Calculated properties

Calculations on the (010) MgCd3S2Te2 surface (Cm, monoclinic) (10.9 Å film) with PBEsol yield a surface energy γ of 0.3 J/m².
Calculations on the (110) Ag2Cu3Al8 surface (Cmmm, orthorhombic) (13.7 Å film) with r2SCAN+SOC yield a surface energy γ of 1.1 J/m².
Calculations on the (111) Ni2As surface (Fm-3m, cubic) (6.2 Å film) with SOGGA yield a surface energy γ of 0.7 J/m².
Calculations on the (11-20) Ru2RhCoAl4 surface (R3m, rhombohedral) (6.2 Å film) with r2SCAN-L (remark: doubtful: it includes the strain energy of another functional's geometry) yield a surface energy γ of 2.2 J/m².
Calculations on the (100) Mn2Co3Al surface (Cmmm, orthorhombic) (7.9 Å film) with HSE06 (remark: doubtful: it includes the strain energy of another functional's geometry) yield a surface energy γ of 1.4 J/m².
Calculations on the (100) CsTlCu2Cl4 surface (I222, orthorhombic) (7.4 Å film) with LDA (remark: doubtful: it includes the strain energy of another functional's geometry) yield a surface energy γ of 0.2 J/m².
With optB88-vdW, we obtain for the (100) surface of CaTl2I4 (C2/m) (19.6 Å film) (remark: doubtful: it includes the strain energy of another functional's geometry) a surface energy γ of 0.2 J/m².
Calculations on the (100) SnS surface (I4/m, tetragonal) (16.6 Å film) with MS0 (remark: doubtful: it includes the strain energy of another functional's geometry) yield a surface energy γ of 0.1 J/m².
Calculations on the (11-20) Y5N surface (R-3m, rhombohedral) (5.2 Å film) with HSE06 (remark: doubtful: it includes the strain energy of another functional's geometry) yield a surface energy γ of 1.2 J/m².
Calculations on the (10-10) surface of Ti3TaNb2Ru6 (P-3m1) (11.4 Å film) with HISS (remark: doubtful: it includes the strain energy of another functional's geometry) yield a surface energy γ of 2.8 J/m².
With PBEsol, we obtain for the (100) Ca2Ni2GaC surface (Immm, orthorhombic) (4.0 Å film) a surface energy γ of 1.3 J/m².
With MACE-MPA-0+D3(BJ) (machine-learned potential), we obtain for the (010) Ba2SiO2S2 surface (P21/m, monoclinic) (9.1 Å film) a surface energy γ of 0.7 J/m².
Calculations on the (100) surface of RbICl (P-1) (13.7 Å film) with r2SCAN yield a surface energy γ of 0.2 J/m².
With PBEsol, we obtain for the (100) surface of AgInS2 (Pmn21) (8.2 Å film) a surface energy γ of 0.3 J/m².
Calculations on the (100) PtNi3 surface (I4/mmm, tetragonal) (3.6 Å film) with r2SCAN yield a surface energy γ of 2.4 J/m².
Calculations on the (100) Mg4AgCu surface (I422, tetragonal) (6.5 Å film) with LDA (remark: doubtful: it includes the strain energy of another functional's geometry) yield a surface energy γ of 1.1 J/m².
With HSEsol, we obtain for the (001) PdCuSn surface (I4/mmm, tetragonal) (20.3 Å film) (remark: doubtful: it includes the strain energy of another functional's geometry) a surface energy γ of 1.0 J/m².
With TM, we obtain for the (101) Hg2SiTe4 surface (I-42m, tetragonal) (11.1 Å film) (remark: doubtful: it includes the strain energy of another functional's geometry) a surface energy γ of 0.2 J/m².
Calculations on the (0001) surface of Ti4Al3 (P63/m) (6.7 Å film) with PBEsol yield a surface energy γ of 1.9 J/m².
With PBEsol, we obtain for the (010) surface of Ca2MgPd2 (Immm) (11.7 Å film) a surface energy γ of 1.1 J/m².
With HSE06, we obtain for the (10-11) RhPd surface (P-3m1, trigonal) (9.1 Å film) (remark: doubtful: it includes the strain energy of another functional's geometry) a surface energy γ of 1.8 J/m².
With HSE06, we obtain for the (10-10) Mg4Pd2Ag3 surface (P-3m1, trigonal) (15.6 Å film) (remark: doubtful: it includes the strain energy of another functional's geometry) a surface energy γ of 1.1 J/m².
Calculations on the (010) La2AgCu surface (Pmn21, orthorhombic) (7.5 Å film) with PET-MAD-S 1.6 (machine-learned potential) yield a surface energy γ of 0.9 J/m².
Calculations on the (001) W4MoSi10 surface (C2/m, monoclinic) (14.8 Å film) with SCAN+rVV10 (remark: doubtful: it includes the strain energy of another functional's geometry) yield a surface energy γ of 2.6 J/m².